Computed values

orthorhombic PdAgCuSe4 (space group Imma) by MACE-MPA-0 (machine-learned potential) (remark: doubtful: it relaxed to a cell whose proportions differ from the given one's by over 8%) -> bulk modulus K 66 GPa